Calculated properties

Ag3Zr3S8 (R-3m)
functional: r²SCAN
hyperbolic spectral bandwidth Δ(ħω): 0.00 eV
average interband ε₂ between 800 and 2500 nm: 3.4

Cd3ZnS4 (P-43m)
functional: r²SCAN
electric field gradient (EFG) Vzz at cadmium nuclei: 3.61 ×10²¹ V/m²
EFG asymmetry parameter η at the Cd site: 0.00
electric field gradient (EFG) Vzz at zinc nuclei: 0.00 ×10²¹ V/m²
electric field gradient (EFG) Vzz at sulfur nuclei: 1.56 ×10²¹ V/m²
EFG asymmetry parameter η at the S site: 0.00
S quadrupolar coupling magnitude: 2.62 MHz

Sc2Rh3Ga2 (C2/m)
functional: r²SCAN
Re(ε) at 633 nm: 1.1
optical dielectric constant (imaginary part, 633 nm): 20

ordered Sr0.5Ca0.5CeAs2 (P2/m)
functional: r²SCAN+rVV10
calculated energy gap: 0.70 eV

CuScSnSe3 (P21/m)
functional: r²SCAN
distance to the convex hull: 51 meV/atom
cohesive energy: 4.10 eV/atom
density: 5.65 g/cc
heat of formation with spin-orbit effects included: -0.967 eV/atom

monazite neodymium phosphate
functional: r²SCAN shifted to the HSE06 gap
refractive index along the b axis at 589 nm: 1.78
refractive index at 589 nm approximately along c*: 1.79
n (λ = 589 nm, E at 4° to a): 1.83
measured: refractive index = 1.86 (monazite, at 589 nm, greatest principal value, natural mineral)

Sr17Ta10S42 (P1)
functional: r²SCAN+rVV10
volume per atom: 25.7 Å³ per atom

TaNb4V (P4/mmm)
functional: r²SCAN
V quadrupolar coupling magnitude: 1.09 MHz
highest zero-field quadrupole resonance frequency of the V nuclei: 0.234 MHz

Zr3CoAl3Si2 (P-62m)
functional: r²SCAN
Zr atomic magnetic moment μ(Zr): 0.08 μ_B
Co atomic magnetic moment μ(Co): 0.95 μ_B

Tl2SiSeS2 (P-1)
functional: HSE06
calculated minimum direct energy gap: 2.61 eV
bandgap calculated with spin–orbit coupling (SOC): 2.26 eV
calculated Eg^dir (with SOC): 2.40 eV

Sr4GeTeBr2 (P2/m)
functional: r²SCAN+rVV10 shifted to the HSE06 gap
calculated optical absorption onset relative to Eg: 0.04 eV
direct optical absorption onset E_onset at 10 μm⁻¹: 1.61 eV
direct absorption coefficient at 589 nm: 19 per μm
photovoltaic efficiency limit of a 0.5 μm film from direct optical transitions: 15.3 %

sodium disilicate (Pna21)
functional: r²SCAN
electron effective mass along [010]: 0.50 m₀
electron effective mass along [100]: 0.50 m₀
effective electron mass in the c direction: 0.51 m₀

CsSrVBr6 (P312)
functional: r²SCAN+U+rVV10
average Bader charge of Cs: 0.87 e
average Bader charge of Sr: 1.59 e
average Bader charge of V: 1.67 e
average Bader charge of Br: -0.69 e

Ti4Sn2BN (P-3m1)
functional: r²SCAN
electric field gradient (EFG) Vzz at nitrogen nuclei: -0.53 ×10²¹ V/m²
EFG asymmetry parameter η at the N site: 0.00
N quadrupolar coupling magnitude: 0.261 MHz
highest zero-field quadrupole resonance frequency of the N nuclei: 0.196 MHz

ScAsO4·H2O (P-1)
functional: r²SCAN
distance to the convex hull: 0.0 meV/atom
cohesive energy: 4.87 eV/atom
density: 3.32 g/cc

YZn5Ga2 (Immm)
functional: r²SCAN
Y 4d PDOS per atom integrated over occupied states: 2.4
barycentre of the filled part of the Y 4d band referenced to the Fermi energy: -2.50 eV
Zn 3d PDOS per atom integrated over occupied states: 10
barycentre of the filled part of the Zn 3d band referenced to the Fermi energy: -7.90 eV
Ga 4s PDOS per atom integrated over occupied states: 1.5
barycentre of the filled part of the Ga 4s band referenced to the Fermi energy: -7.22 eV